Computed values

Crystal; Space group; System; Functional; Static refractive index in the independent-particle approximation; Independent-particle birefringence Δn in the long-wavelength limit
LaMgBePN4; P1; gap: HSE06, wavelength: 589, thickness: 500; r2SCAN with independent particles and HSE06's gap, at long wavelengths; 2.24; 0.068